Calculated properties

In experiments on ZnO (P63mc), the ionisation energy is 7.82 eV (photoemission threshold). TPSS gives the zinc oxide (110) surface in F4̄3m (6.4 Å thick) an IP of 5.84 eV.

DFT (PBEsol) predicts that the In₃NAs₂ (112̄0) surface in P3m1 (6.0 Å thick) has an IP of 4.90 eV.

DFT-LDA predicts that a two-dimensional (2D) nanosheet of W₂S₃Se in Pmn2₁ (1-layer slab) (remark: doubtful) has an IP of 5.65 eV.

PBE+D3(BJ)+SOC gives the zinc-blende magnesium selenide (110) surface (8.4 Å thick) an IP of 6.22 eV.

hybrid DFT (HSE06) gives the Pb₆S₃SeTe₂ (100) surface in C2/m (19.8 Å thick) an IP of 4.87 eV.

HSE06@PBE gives a two-dimensional (2D) nanosheet of NaLiNb₂Br₁₂ in Pc (1-layer slab) an IP of 7.45 eV.

DFT-LDA gives the (110) surface of chalcopyrite AgInSe2 in I-42d (8.8 Å film) an IP of 5.75 eV.

HSE06@PBE predicts that the β-NaFeO2-type lithium thiogallate (110) surface (10.1 Å thick) has an IP of 5.99 eV.

DFT (r2SCAN) predicts that the LaOBiTe₂ (110) surface in P4/nmm (4.2 Å thick) (remark: doubtful: the cells may differ in a second way, such as a distortion that only some of them made, so their differences needn't come from the stated change) has an IP of 4.96 eV.

HSE06@PBE gives the PbSnS₂ (101̄0) surface in R3̄m (7.1 Å thick) an IP of 5.26 eV.

DFT (r2SCAN) gives the ZrSiC₂ (112̄0) surface in R3m (9.9 Å thick) an IP of 3.65 eV.

DFT (PBEsol) predicts that a film with its surfaces parallel to the (112̄0) planes of K₂PtC₂ (ca. 10 Å thick, in the ordered crystal's own setting, outermost K sites occupied by Rb) has an IP of 2.07 eV.